Calculated properties

When Y on the Si site (YSi) in 4H-SiC (1×10²⁰ cm⁻³ defects of charge -1 on quasi-cubic Si sites of the 4H lattice, ignoring scattering by free carriers) is calculated with r²SCAN + T-matrix and Boltzmann transport (remark: this method missed its lab check on dopants that give free carriers; the defect's scattering is probably a little low), the phonon thermal conductivity normal to the c-axis at 300 K is 166 W/m·K and the lattice thermal conductivity along the c axis at 300 K is 142 W/m·K.